Computed values

Task: estimate the r2SCAN+rVV10 result for Ga8Sb7N (#216).
Answer: particle elongation (Gibbs–Wulff construction) 1, flatness of the equilibrium crystal shape 1, ⟨γ⟩_Wulff 0.522 J/m2, nanoparticle formation energy (size 5 nm) 0.035 eV/atom and Wulff crystal sphericity 0.95

Task: estimate the r2SCAN meta-GGA result for orthorhombic Ba2SiO4 (Pnma).
Answer: particle elongation (Gibbs–Wulff construction) 1.024, flatness of the equilibrium crystal shape 1.16, relative area of the most exposed facet family in the Wulff construction 24 %, ⟨γ⟩_Wulff 0.79 J/m2, nanoparticle formation energy (size 5 nm) -3.163 eV/atom and Wulff crystal sphericity 0.94

Task: estimate the r2SCAN meta-GGA result for cubic perovskite Rh3YB.
Answer: particle elongation (Gibbs–Wulff construction) 1, flatness of the equilibrium crystal shape 1, relative area of the most exposed facet family in the Wulff construction 41 %, ⟨γ⟩_Wulff 2.224 J/m2, nanoparticle formation energy (size 5 nm) -0.576 eV/atom and Wulff crystal sphericity 0.96

Q: What does r2SCAN+rVV10 give for YLiGe (#189)?
A: The particle elongation (Gibbs–Wulff construction) is 1, the flatness of the equilibrium crystal shape is 1.03, the relative area of the most exposed facet family in the Wulff construction is 40 %, the ⟨γ⟩_Wulff is 1.358 J/m2, the nanoparticle formation energy (size 5 nm) is -0.613 eV/atom and the Wulff crystal sphericity is 0.97.